DFT results

ωB97M-V//ωB97X-D3(BJ) run on gas-phase fragmentation reaction [VO2(OH)]⁺ → [OH]⁺ + VO2 (remark: not checked against measurements; unsure, as CCSD(T) disagrees; the double hybrid and the other functionals disagree) finished: dissociation energy at 0 K = 6.77 eV